Experiment gives CaO (phase not stated) an electron mass of 0.5 m_e (700 K, Hall mobility). r²SCAN predicts that CaO [#194] has a conduction-band density of states effective mass of 1.63 m_e, a m*_DOS,h of 1.70 m_e, a minimum energy separation to the next conduction band for states near the CBM of 0.79 eV, an effective electron mass m_n* in the direction of lowest mass of 0.66 m_e, a splitting between the lowest and next conduction bands at the conduction band minimum of 1.24 eV and a minimum splitting between the top two valence bands near the VBM of 0.30 eV. r2SCAN+rVV10 gives Dy6H8O3Cl4 [#156] a conduction-band density of states effective mass of 4.44 m_e, a m*_DOS,h of 0.54 m_e, a minimum energy separation to the next conduction band for states near the CBM of 1.15 eV, an effective electron mass m_n* in the direction of lowest mass of 1.94 m_e, an abs(E_c↑ − E_c↓) of 0.00 eV and a splitting between the lowest and next conduction bands at the conduction band minimum of 1.15 eV. r²SCAN gives NaLi5MgTe4 [#15] a conduction-band density of states effective mass of 0.61 m_e, a m*_DOS,h of 2.24 m_e, a r²SCAN mean hole effective mass m_h* of 1.16 m_e, a minimum energy separation to the next conduction band for states near the CBM of 0.00 eV, an effective electron mass m_n* in the direction of lowest mass of 0.38 m_e and an electron effective mass in the heaviest direction of 0.51 m_e. a calculation of effective masses (r2SCAN on HSE06's structure, without spin-orbit coupling) predicts that Ca3Al4O9 [Cmm2] has a conduction-band density of states effective mass of 0.44 m_e, a m*_DOS,h of 14.55 m_e, a mean hole effective mass m_h* of 13.51 m_e, a minimum energy separation to the next conduction band for states near the CBM of 1.30 eV, an effective electron mass m_n* in the direction of lowest mass of 0.43 m_e and an electron effective mass in the heaviest direction of 0.48 m_e. r2SCAN+rVV10 gives TlHo3(AsO4)4 [#59] a conduction-band density of states effective mass of 0.56 m_e, a m*_DOS,h of 5.72 m_e, a minimum energy separation to the next conduction band for states near the CBM of 0.16 eV, an effective electron mass m_n* in the direction of lowest mass of 0.44 m_e, an electron effective mass in the heaviest direction of 0.72 m_e and an abs(E_c↑ − E_c↓) of 0.00 eV. r²SCAN predicts that CaSnF6 [#148] has a conduction-band density of states effective mass of 0.77 m_e, a m*_DOS,h of 43.06 m_e, a minimum energy separation to the next conduction band for states near the CBM of 4.21 eV, an effective electron mass m_n* in the direction of lowest mass of 0.77 m_e, an electron effective mass in the heaviest direction of 0.80 m_e and an abs(E_c↑ − E_c↓) of 0.00 eV. r²SCAN gives GaClF2 [P4/ncc] a conduction-band density of states effective mass of 0.47 m_e, a m*_DOS,h of 6.01 m_e, a minimum energy separation to the next conduction band for states near the CBM of 1.17 eV, an effective electron mass m_n* in the direction of lowest mass of 0.40 m_e, an electron effective mass in the heaviest direction of 0.53 m_e and an abs(E_c↑ − E_c↓) of 0.00 eV. r2SCAN+rVV10 predicts that rock-salt MnTe [Fm-3m] has a conduction-band density of states effective mass of 0.67 m_e, a m*_DOS,h of 0.70 m_e, a minimum energy separation to the next conduction band for states near the CBM of 0.42 eV, an effective electron mass m_n* in the direction of lowest mass of 0.29 m_e, an electron effective mass in the heaviest direction of 0.29 m_e and an abs(E_c↑ − E_c↓) of 0.00 eV. r2SCAN+rVV10 gives K2Ba3Hf2O5ClF5 [#129] a conduction-band density of states effective mass of 0.80 m_e, a m*_DOS,h of 2.18 m_e, a minimum energy separation to the next conduction band for states near the CBM of 0.51 eV, an effective electron mass m_n* in the direction of lowest mass of 0.59 m_e, an abs(E_c↑ − E_c↓) of 0.00 eV and a splitting between the lowest and next conduction bands at the conduction band minimum of 0.53 eV. r²SCAN predicts that ringwoodite (Mg2SiO4) has a conduction-band density of states effective mass of 0.41 m_e, a m*_DOS,h of 22.86 m_e, a minimum energy separation to the next conduction band for states near the CBM of 1.89 eV, an effective electron mass m_n* in the direction of lowest mass of 0.41 m_e, an electron effective mass in the heaviest direction of 0.41 m_e and an abs(E_c↑ − E_c↓) of 0.00 eV. a calculation of effective masses (r2SCAN on HSE06's structure, without spin-orbit coupling) predicts that MgBeSi2N4 [#7] has a conduction-band density of states effective mass of 0.50 m_e, a m*_DOS,h of 1.83 m_e, a mean hole effective mass m_h* of 1.61 m_e, a minimum energy separation to the next conduction band for states near the CBM of 0.52 eV, an effective electron mass m_n* in the direction of lowest mass of 0.46 m_e and an electron effective mass in the heaviest direction of 0.59 m_e. a calculation of effective masses (r2SCAN on HSE06's structure, without spin-orbit coupling) predicts that ZnSiN2 [#156] has a conduction-band density of states effective mass of 0.33 m_e, a m*_DOS,h of 5.46 m_e, a mean hole effective mass m_h* of 1.52 m_e, a minimum energy separation to the next conduction band for states near the CBM of 4.22 eV, an effective electron mass m_n* in the direction of lowest mass of 0.21 m_e and an electron effective mass in the heaviest direction of 0.43 m_e. r2SCAN+rVV10 predicts that BaPr2Lu2O7 [Cmc21] has a conduction-band density of states effective mass of 2.52 m_e, a m*_DOS,h of 2.82 m_e, a minimum energy separation to the next conduction band for states near the CBM of 0.17 eV, an effective electron mass m_n* in the direction of lowest mass of 0.90 m_e, an electron effective mass in the heaviest direction of 10.33 m_e and an abs(E_c↑ − E_c↓) of 0.00 eV. r2SCAN+rVV10 predicts that CsTbMgTe3 [#63] has a conduction-band density of states effective mass of 0.75 m_e, a m*_DOS,h of 0.91 m_e, a minimum energy separation to the next conduction band for states near the CBM of 0.20 eV, an effective electron mass m_n* in the direction of lowest mass of 0.24 m_e, an electron effective mass in the heaviest direction of 1.56 m_e and an abs(E_c↑ − E_c↓) of 0.00 eV. r2SCAN+rVV10 gives SbO(AsO4) [#14] a conduction-band density of states effective mass of 0.36 m_e, a m*_DOS,h of 8.69 m_e, a minimum energy separation to the next conduction band for states near the CBM of 1.95 eV, an effective electron mass m_n* in the direction of lowest mass of 0.33 m_e, an electron effective mass in the heaviest direction of 0.43 m_e and an abs(E_c↑ − E_c↓) of 0.00 eV. r2SCAN+rVV10 predicts that weberite-type Gd3NbO7 [#63] has a conduction-band density of states effective mass of 3.67 m_e, a m*_DOS,h of 2.42 m_e, a minimum energy separation to the next conduction band for states near the CBM of 0.00 eV, an effective electron mass m_n* in the direction of lowest mass of 0.93 m_e, an electron effective mass in the heaviest direction of 4.28 m_e and an abs(E_c↑ − E_c↓) of 0.00 eV.